{"formula": "Ca3NF3", "sg": "Pm-3m", "xc": "DFT-PBEsol", "mean electron effective mass [m_e]": 0.47}
{"formula": "AuSeCl", "sg": "P1̄", "xc": "r2SCAN+D3(BJ)", "mean electron effective mass [m_e]": 0.30}
{"formula": "Hg₄MgZnSeTe₅", "sg": "Cm", "xc": "DFT-r2SCAN", "remark": "doubtful: the gap is so narrow that the bands may be inverted", "mean electron effective mass [m_e]": 0.03}
{"formula": "Cd₃HgS₃Se", "sg": "Pm", "xc": "DFT-r2SCAN", "mean electron effective mass [m_e]": 0.10}
{"formula": "Pb₂SnI₆", "sg": "R3̄m", "xc": "r2SCAN+rVV10", "mean electron effective mass [m_e]": 0.38}
{"formula": "MgZnSeTe", "sg": "R3m", "xc": "MGGAC", "remark": "doubtful", "mean electron effective mass [m_e]": 0.39}
{"formula": "YTlSe₂", "sg": "P6₃/mmc", "xc": "DFT-r2SCAN", "mean electron effective mass [m_e]": 0.42}
{"formula": "FrScTe₂", "sg": "P6₃/mmc", "xc": "SG4", "mean electron effective mass [m_e]": 0.50}
{"formula": "ScGaAl₂N₄", "sg": "P2/m", "xc": "mBJ", "mean electron effective mass [m_e]": 0.61}
{"formula": "RbMgBi", "sg": "P4/nmm", "xc": "TASK", "mean electron effective mass [m_e]": 0.17}
{"formula": "GaB₃N₃P", "sg": "R3m", "xc": "HSE12s", "mean electron effective mass [m_e]": 0.43}
{"formula": "ZrHf₂SSe₅", "sg": "P3m1", "xc": "TM", "mean electron effective mass [m_e]": 0.51}
{"formula": "Al₆PAs₅", "sg": "P4̄m2", "xc": "DFT-r2SCAN", "mean electron effective mass [m_e]": 0.31}
{"formula": "InAlSe3", "sg": "Cc", "xc": "r2SCAN+SOC", "mean electron effective mass [m_e]": 0.21}
{"formula": "TeSnO4", "sg": "P213", "xc": "r2SCAN+rVV10", "mean electron effective mass [m_e]": 1.04}
{"formula": "Sc₂Te₃ (scandium sesquitelluride)", "sg": "R3̄c", "xc": "AM05", "remark": "doubtful", "mean electron effective mass [m_e]": 0.23}
{"formula": "NaCaCoH₆", "sg": "F4̄3m", "xc": "DFT-r2SCAN", "mean electron effective mass [m_e]": 0.72}
{"formula": "Li₂AlIrO₄", "sg": "P2/m", "xc": "DFT-r2SCAN", "mean electron effective mass [m_e]": 1.00}
{"formula": "Sr4S3O", "sg": "C2/m", "xc": "DFT-r2SCAN", "mean electron effective mass [m_e]": 0.66}
{"formula": "YInS₂", "sg": "R3̄m", "xc": "HSE03", "mean electron effective mass [m_e]": 0.94}
{"formula": "HgSb2Se2Cl2", "sg": "C2/m", "xc": "optB88-vdW", "mean electron effective mass [m_e]": 0.09}
{"formula": "Mg₄SnSSe₄", "sg": "R3m", "xc": "DFT-HSE06", "mean electron effective mass [m_e]": 0.28}
{"formula": "LiNbRhTl", "sg": "F4̄3m", "xc": "WC", "mean electron effective mass [m_e]": 0.34}
{"formula": "BaSrH₃I", "sg": "C2/m", "xc": "GLLB-SC", "remark": "doubtful", "mean electron effective mass [m_e]": 0.48}